Crystal, Case, Functional, Remark, Isotropic ¹H hyperfine coupling [MHz], Principal ¹H hyperfine value (smallest in size) [MHz], Principal ¹H hyperfine value (middle in size) [MHz], Principal ¹H hyperfine value (largest in size) [MHz]
amorphous-phase InGaZnO4, "H atom (neighbours In at 1.87 Å (which has 5 O), In at 2.09 Å (4 O); nearest O at 2.65 and 2.73 Å) at an O vacancy holding one H (charge 0; as H on metal; the missing O was bonded to 1 In, 1 Ga and 1 Zn; nearest metals In at 1.9 Å, Zn at 2.0 Å, Ga at 2.3 Å, In at 2.8 Å and In at 3.5 Å)", LAK on r2SCAN geometries, not checked against measurements; a learned potential made the glass; it may ionize in a larger cell; this form is never the stable one in HSE06, 109, 103, 104, 121